Task: estimate the r2SCAN result for the (11-20) surface of ScZrP2 (R-3m) (3.7 Å film).
Answer: mean distance to the nearest neighbour 2.492 Å, distance between the film's outermost nuclei 2.166 Å and shortest distance between two atoms 2.483 Å

Task: estimate the r2SCAN result for the (010) facet of InPtSr (No. 62) (slab thickness = 4.5 Å).
Answer: mean distance to the nearest neighbour 2.752 Å, distance between the film's outermost nuclei 3.198 Å and shortest distance between two atoms 2.648 Å

Task: estimate the HSE06 result for the (11-20) facet of CdPb2SeTe2 (No. 156) (slab thickness = 10.9 Å).
Answer: mean distance to the nearest neighbour 2.849 Å, distance between the film's outermost nuclei 9.534 Å and shortest distance between two atoms 2.610 Å

Q: What does r2SCAN give for the (010) surface of RhCo4Pt3 (C2/m) (4.0 Å film)?
A: The mean distance to the nearest neighbour is 2.453 Å, the distance between the film's outermost nuclei is 2.656 Å and the shortest distance between two atoms is 2.250 Å.

Task: estimate the HSE06 result for the (11-20) facet of AlGaP2 (No. 166) (slab thickness = 7.7 Å).
Answer: mean distance to the nearest neighbour 2.270 Å, distance between the film's outermost nuclei 6.208 Å and shortest distance between two atoms 2.183 Å

Q: What does r2SCAN give for the (001) facet of PtV11 (No. 71) (slab thickness = 18.7 Å)?
A: The mean distance to the nearest neighbour is 2.504 Å, the distance between the film's outermost nuclei is 16.64 Å and the shortest distance between two atoms is 2.421 Å.

Q: What does HSE06 give for the (100) facet of UCs2O4 (No. 139) (slab thickness = 10.9 Å)?
A: The mean distance to the nearest neighbour is 2.307 Å, the distance between the film's outermost nuclei is 8.927 Å and the shortest distance between two atoms is 1.828 Å.

Task: estimate the HSE06 result for the (010) surface of CdZnO2 (Pna21) (6.9 Å film).
Answer: mean distance to the nearest neighbour 1.963 Å, distance between the film's outermost nuclei 5.395 Å and shortest distance between two atoms 1.863 Å